With r2SCAN ΔSCF on HSE06 geometries, we obtain for a Si atom (bonded to 1 O at 1.66 Å and 3 Si at 2.33 to 2.37 Å; 0.7 Å into the Si0.75Ge0.25 from the interface) in a stack of SiO₂/Si₀.₇₅Ge₀.₂₅(110) system with the in-plane lattice parameter fixed to that of Si (remark: atoms' shifts narrowly missed their lab check; one small model of the interface; the frozen core made Si's shifts 12% too large in test molecules) a core-level Si 2p binding-energy shift (relative to the mean line inside the Si0.75Ge0.25) of 0.77 eV.

Calculations on the band of the Si-H stretch of SiH bonded to Cl and two Si (one mode per cell) at the reacting site before the step Cl* + H* → HCl(g) (with one atom from each of two neighbouring top atoms that aren't dimerised (SiH-Cl and SiH-H); each site atom also has an outer H) on Si (001) (2×1 phase, H-capped elsewhere) (2.4 nm² surface cell) with r2SCAN+rVV10 yield a harmonic wavenumber of 2163 cm-1, an anharmonic wavenumber (Morse estimate) of 2082 cm-1 and a harmonic wavenumber with D in place of H of 1555 cm-1.

With r2SCAN-D4/SMD//B3LYP-D4, we obtain for the splitting of Si(OSiH₃)F₂-OSiH₃ (model cluster for SiO₂) at its Si–O bond by the HF₂⁻ anion together with the NH₄⁺ cation in aqueous medium (associative route in 1 M pre-associated etchant with 3 extra explicit solvent waters) (remark: this method missed its lab check) a Gibbs energy of the reactant complex relative to the separated reactants (25 °C) of 19.2 kJ/mol, a Gibbs energy of the first transition state relative to the separated reactants (Si-F forms, 25 °C) of 20.7 kJ/mol, a Gibbs energy of the first intermediate relative to the separated reactants (adduct, 25 °C) of 3.3 kJ/mol, a Gibbs energy of the second transition state relative to the separated reactants (Si-F forms and 3 H transfers, 25 °C) of 20.7 kJ/mol, a Gibbs energy of the second intermediate relative to the separated reactants (adduct, 25 °C) of -5.5 kJ/mol and a Gibbs energy of the third transition state relative to the separated reactants (Si-O breaks, 25 °C) of 11.5 kJ/mol.

Calculations on O diffusion along the coincidence interface of Mo(110) with Ta-terminated WC-type TaN(0001) (commensurate 15:14 interface supercell, rotated 0.4°, TaN strained 1.4%/-0.7%) with PBEsol (remark: the same calculation in r2SCAN missed its lab check; an idealized interface) yield a segregation energy from its most stable site in bulk Mo (negative if bound) of -2.43 eV.